Calculated properties

Crystal & Case & Functional & Remark & Result \\
\hline
gas-phase oxidative addition Ru(cymene) + HCl → RuH(cymene)Cl & cymene: p-cymene & ωB97M-V//ωB97X-D3(BJ) (ωB97X-V for some structures) & this method missed its lab check on transition metals' reaction enthalpies & enthalpy of reaction at 298 K -238.5 kJ/mol; reaction Gibbs free energy (T = 100 °C, p = 1 bar) -178.3 kJ/mol; reaction Gibbs free energy (T = 200 °C, p = 1 bar) -161.6 kJ/mol; reaction Gibbs free energy (T = 300 °C, p = 1 bar) -144.8 kJ/mol; reaction Gibbs free energy (T = 400 °C, p = 1 bar) -127.9 kJ/mol \\
ZrO₂(1̄11) (monoclinic, hydroxylated, bridging OH at 4.5 nm⁻²) & C atom (in C2F3O2; bonded to 2 O and C) of reacted CF3COOH (split into C2F3O2 (on Zr) and H (on O)), surface concentration Γ = 0.75 nm⁻² & PBEsol ΔSCF on r2SCAN+rVV10 geometries & its lab check passed, but had no case like this; other products may be lower; less sure, as electrons probably drifted into a level that the hole pulls down & E_B(C 1s) (adsorbate-free surface E_vac = 0, calibrated to one experimental line) 293.78 eV \\
loss of I⁻ from TiOI on gas-phase electron attachment to leave neutral TiO & - & B2GP-PLYP-D3(BJ)//ωB97X-D3(BJ) & not checked against measurements & thermodynamic threshold (T = 0 K) 0.42 eV \\
pyridine adsorbed on bare C54-TiSi2(001) & non-dissociative adsorption, θ = 0.64 nm⁻² & r2SCAN+rVV10 & the thin slab distorts; the surface is metastable, as it has a lower form & shortest bond from adsorbate C to surface Ti 2.53 Å; shortest bond from adsorbate N to surface Ti 2.29 Å; shortest bond from adsorbate C to surface Si 1.97 Å; shortest bond from adsorbate N to surface Si 1.96 Å; maximum change in C–N bond length upon adsorption 0.157 Å; largest-magnitude change in C-C bond length on adsorption (signed) 0.100 Å \\